DFT results

Calculations on the NiAl(110)–quartz-structured GeO₂(0001) interface with r²SCAN+rVV10 with HSE06 band edges yield an n-type Schottky barrier of 0.50 eV. With r²SCAN+rVV10, we obtain for orthorhombic Cd₂GeAs₄(001)/tetragonal SrO₂(001) a work per unit area to separate the interface into two free surfaces of 0.73 J/m2, a shortest film–substrate distance of 1.72 Å and an interfacial dipole of 0.77 eV. Calculations on As_Ge or As_Si at the Ge/Si₀.₂₅Ge₀.₇₅(001) heterointerface (1.59×10¹⁴ per cm²) with hybrid DFT (HSE06) (remark: the alloy is an ordered stand-in) yield a dopant energy on the Ge sublattice deep inside Si₀.₂₅Ge₀.₇₅, relative to the primary interface site of 0.01 eV, a relative energy (substituting for Ge in atomic layer 3 of Si₀.₂₅Ge₀.₇₅, vs. main interface site) of 0.00 eV, an energy at the Ge site in the second atomic layer of Si₀.₂₅Ge₀.₇₅ relative to the main interface site of 0.00 eV and a site energy w.r.t. the main interface site (substitutional, bulk-like Ge) of 0.04 eV. With r²SCAN+rVV10, we obtain for orthorhombic SrCaGe(001)/orthorhombic SrSi₆N₈(010) a work per unit area to separate the interface into two free surfaces of 1.59 J/m2, a shortest film–substrate distance of 2.44 Å and an interfacial dipole of -1.50 eV. Calculations on the Rh(111)–LaOCl(001) interface with r²SCAN+rVV10 (remark: this method failed a lab check: a work of adhesion's change between two substrates) yield a reversible work per unit area to separate the interface into two free surfaces of 0.65 J/m2, a work of adhesion (capped at twice the metal surface energy) of 0.65 J/m2 and a contact angle of 139 deg. Calculations on the β-(Al0.125Ga0.875)2O3/β-(Al0.625Ga0.375)2O3 heterojunction, coherently strained to (001)-oriented β-(Al0.125Ga0.875)2O3 with a dielectric-dependent hybrid + SOC (remark: this method failed a lab check: barrier for holes) yield a valence band discontinuity ΔEv (positive if higher in β-(Al0.125Ga0.875)2O3) of 0.174 eV. Calculations on SrSi/Si(111), with P segregated at the interface with DFT (r2SCAN) yield a γ_int of 0.06 J/m2. Calculations on the In₀.₃₁₂₅Al₀.₀₆₂₅Ga₀.₆₂₅Sb/AlGaSb (Al fraction 0.4375) heterojunction, coherently strained to (001)-oriented Al₀.₅Ga₀.₅Sb with HSE06 + SOC yield a conduction band discontinuity ΔEc (positive if higher in Al₀.₄₃₇₅Ga₀.₅₆₂₅Sb) of 0.416 eV, a valence band discontinuity ΔEv (positive if higher in In₀.₃₁₂₅Al₀.₀₆₂₅Ga₀.₆₂₅Sb) of 0.252 eV, a theoretical bandgap of In₀.₃₁₂₅Al₀.₀₆₂₅Ga₀.₆₂₅Sb of 0.452 eV and a theoretical bandgap of Al₀.₄₃₇₅Ga₀.₅₆₂₅Sb of 1.120 eV.